| formula | symmetry | case | theory | remark | mean electron mass [electron masses] |
|---|---|---|---|---|---|
| Zr3HfO8 | I-42m | - | DFT (PBE) | - | 0.84 |
| ordered HgBr0.5I0.5 | I4mm, tetragonal | +3% biaxial strain in the (110) plane, other dimensions held | DFT-LDA | - | 0.28 |
| ordered Cd0.25Zn0.75S0.25Te0.75 | Pmm2, orthorhombic | - | DFT (PBEsol) | - | 0.07 |
| orthorhombic ZnSiN2 | Pna21 | -0.5% biaxial strain in the (001) plane | r2SCAN meta-GGA | - | 0.35 |
| chromium trioxide (CrO3) | Ama2, orthorhombic | +2% uniaxial strain along [100] | r2SCAN meta-GGA | doubtful | 5.01 |
| CaZrO3 | Pnma | on the lattice of CrZrO3 | DFT (PBEsol) | - | 1.47 |
| NaOH | Pbcm | - | DFT (PBE) | - | 0.43 |
| K2CuCl4 (potassium copper chloride) | P4/mmm, tetragonal | - | r2SCAN+rVV10 | not the ground state; doubtful | 1.45 |
| InScZnO4 (indium scandium zinc oxide) | R3m, rhombohedral | +2% uniaxial strain along [11-20], other dimensions held | DFT (PBEsol) | - | 0.25 |
| Al3B4N7 | Cm, monoclinic | - | rVV10 | - | 0.47 |
| cubic BaCl2 | Fm-3m | -0.75% uniaxial strain along [001] | r2SCAN meta-GGA | - | 0.41 |
| MgGeSn4O6 | P4mm, tetragonal | at 3 GPa | DFT-LDA | - | 0.28 |
| Zn5HgS6 | P3m1 | - | GLLB-SC | - | 0.20 |
| titanium orthosilicate (TiSiO4) | P21, monoclinic | - | r2SCAN meta-GGA | doubtful | 2.29 |
| Zr3Si3N8 | R-3m | +0.5% uniaxial strain along [11-20] | DFT (PBEsol) | - | 0.50 |
| GeTiO3 | Pm-3m | - | PBE+U | - | 0.28 |
| weberite-type Y3TaO7 | C2221, orthorhombic | +2% uniaxial strain along [010] | DFT (PBE) | - | 1.13 |
| potassium thioantimonate (K3SbS4) | Cmc21, orthorhombic | - | DFT-LDA | - | 0.46 |
| InAl2As3 | P3m1 | - | DFT (PBEsol) | - | 0.07 |
| Ga2AlN3 | Cmc21 | -1.6% biaxial strain in the (001) plane | DFT-LDA | - | 0.24 |
| α-potassium borohydride | F-43m, cubic | +2% uniaxial strain along [110], other dimensions held | r2SCAN meta-GGA | doubtful | 0.66 |
| Na2SrSnO4 | P-6m2 | +1.6% uniaxial strain along [0001] | DFT (PBE) | - | 0.44 |
| Na2GeO3 | Cmc21 | +2.25% biaxial strain in the (001) plane | DFT (PBE) | - | 0.43 |
| ordered MoSe1.25S0.75 | Cm, monoclinic | -0.5% uniaxial strain along [010] | LAK | doubtful | 0.65 |
| Ca2SnTiO6 (calcium tin titanium oxide) | Pmm2, orthorhombic | - | r2SCAN meta-GGA | - | 1.09 |
| ordered Cd0.5Zn0.5S0.75Se0.25 | P3m1, trigonal | +3.6% uniaxial strain along [1-100] | PBE+D3(BJ) | - | 0.14 |
| Sn5MgO6 (tin magnesium oxide) | P4mm, tetragonal | +2.25% biaxial strain in the (001) plane, other dimensions held | rev-vdW-DF2 | - | 0.42 |
| ordered Ga0.75Al0.25As | Pm, monoclinic | +1.5% shear strain between [001] and [100] | DFT-LDA | - | 0.06 |
| GeSi2O6 | C222, orthorhombic | - | revPBE | - | 0.55 |
| Na4MoWO8 | F-43m | - | r2SCAN meta-GGA | doubtful | 7.93 |
| TaVMoO8 (tantalum vanadium molybdenum oxide) | Cm, monoclinic | -4.5% biaxial strain in the (100) plane, other dimensions held | DFT (PBEsol) | - | 1.04 |
| otavite (CdCO3) | R-3c | - | r2SCAN meta-GGA | - | 0.57 |